Calculated properties

With r2SCAN+rVV10 shifted to the HSE06 gap, we obtain for Mg2Ga2SeS4 in P-3m1 a computed onset–gap separation (E_onset − E_gap) of 1.30 eV, a threshold energy for direct absorption of 10 per micrometer of 3.77 eV, an optical absorption coefficient for vertical transitions at a wavelength of 589 nm of 0.28 per μm and a photovoltaic efficiency limit of a 0.5 μm film from direct optical transitions of 11.5 %.

Calculations on YAuTe2 in Ima2 with r2SCAN+rVV10 shifted to the HSE06 gap yield a computed onset–gap separation (E_onset − E_gap) of 0.41 eV, a threshold energy for direct absorption of 10 per micrometer of 1.10 eV, an optical absorption coefficient for vertical transitions at a wavelength of 589 nm of 46 per μm and a photovoltaic efficiency limit of a 0.5 μm film from direct optical transitions of 10.9 %.

Calculations on CsK2HgF6 in P2_1/c with r2SCAN shifted to the HSE06 gap yield a computed onset–gap separation (E_onset − E_gap) of 0.00 eV, a threshold energy for direct absorption of 10 per micrometer of 2.23 eV, an optical absorption coefficient for vertical transitions at a wavelength of 589 nm of 0.00 per μm and a photovoltaic efficiency limit of a 0.5 μm film from direct optical transitions of 14.0 %.

With r2SCAN shifted to the HSE06 gap, we obtain for CsTlPuO4 in Imma a computed onset–gap separation (E_onset − E_gap) of 0.07 eV, a threshold energy for direct absorption of 10 per micrometer of 2.46 eV, an optical absorption coefficient for vertical transitions at a wavelength of 589 nm of 0.00 per μm and a photovoltaic efficiency limit of a 0.5 μm film from direct optical transitions of 11.8 %.

Calculations on Rb7K5O6 in Amm2 with r2SCAN+rVV10 shifted to the HSE06 gap yield a computed onset–gap separation (E_onset − E_gap) of 0.27 eV, a threshold energy for direct absorption of 10 per micrometer of 2.90 eV, an optical absorption coefficient for vertical transitions at a wavelength of 589 nm of 1.5 per μm and a photovoltaic efficiency limit of a 0.5 μm film from direct optical transitions of 17.8 %.

Calculations on LaCuSnS3 in P21/m with r2SCAN shifted to the HSE06 gap yield a computed onset–gap separation (E_onset − E_gap) of 0.17 eV, a threshold energy for direct absorption of 10 per micrometer of 2.95 eV, an optical absorption coefficient for vertical transitions at a wavelength of 589 nm of 1.2 per μm and a photovoltaic efficiency limit of a 0.5 μm film from direct optical transitions of 19.0 %.

Calculations on Rb2LiCrI6 in C2/m with r2SCAN+U+rVV10 shifted to the HSE06 gap yield a computed onset–gap separation (E_onset − E_gap) of 0.26 eV, a threshold energy for direct absorption of 10 per micrometer of 2.41 eV, an optical absorption coefficient for vertical transitions at a wavelength of 589 nm of 0.00 per μm and a photovoltaic efficiency limit of a 0.5 μm film from direct optical transitions of 14.7 %.

Calculations on CuV3(PO4)6 in R3 with r2SCAN shifted to the HSE06 gap yield a computed onset–gap separation (E_onset − E_gap) of 0.01 eV, a threshold energy for direct absorption of 10 per micrometer of 2.58 eV, an optical absorption coefficient for vertical transitions at a wavelength of 589 nm of 0.00 per μm and a photovoltaic efficiency limit of a 0.5 μm film from direct optical transitions of 11.6 %.

Calculations on RuSe2 in P21/m with r2SCAN+rVV10 shifted to the HSE06 gap yield a computed onset–gap separation (E_onset − E_gap) of 0.27 eV, a threshold energy for direct absorption of 10 per micrometer of 1.33 eV, an optical absorption coefficient for vertical transitions at a wavelength of 589 nm of 45 per μm and a photovoltaic efficiency limit of a 0.5 μm film from direct optical transitions of 9.8 %.

Calculations on Ca2CoPoO6 in P2_1/c with r2SCAN+U shifted to the HSE06 gap yield a computed onset–gap separation (E_onset − E_gap) of 0.30 eV, a threshold energy for direct absorption of 10 per micrometer of 2.46 eV, an optical absorption coefficient for vertical transitions at a wavelength of 589 nm of 3.3 per μm and a photovoltaic efficiency limit of a 0.5 μm film from direct optical transitions of 22.8 %.

Calculations on Tl2Hg3Te4 in C2/c with r2SCAN+rVV10 shifted to the HSE06 gap yield a computed onset–gap separation (E_onset − E_gap) of 0.31 eV, a threshold energy for direct absorption of 10 per micrometer of 1.98 eV, an optical absorption coefficient for vertical transitions at a wavelength of 589 nm of 13 per μm and a photovoltaic efficiency limit of a 0.5 μm film from direct optical transitions of 26.8 %.

Calculations on RbAmPS4 in P21/m with r2SCAN+rVV10 shifted to the HSE06 gap yield a computed onset–gap separation (E_onset − E_gap) of 0.24 eV, a threshold energy for direct absorption of 10 per micrometer of 2.20 eV, an optical absorption coefficient for vertical transitions at a wavelength of 589 nm of 5.3 per μm and a photovoltaic efficiency limit of a 0.5 μm film from direct optical transitions of 24.6 %.